DFT results

Compound, Case, Method, Remark, Log10 of the uptake rate on Mo(110) over that on SiO2 (150 °C), Log10 of the uptake rate on Mo(110) over that on SiO2 (250 °C), Log10 of the uptake rate on Mo(110) over that on SiO2 (350 °C)
clean Mo(110) surface versus an a-SiO2 surface with 4.1 OH groups per nm², "initial uptake of Mo(CO)6 after the inhibitor trimethoxy(phenyl)silane (100 Pa; a layer with a one-molecule gap in each cell wherever it stays), p_precursor = 10 Pa", transition-state theory on r²SCAN+rVV10 (no better than guessing on published processes), "this method missed its lab check on sticking probabilities; first steps on ideal surfaces, not a film's selectivity; one patch of a glass that a learned potential made; the slab has a lower form; this approach missed its lab check on selectivity; uptake on Mo(110) may be too high", 9.9, 8.8, 8.1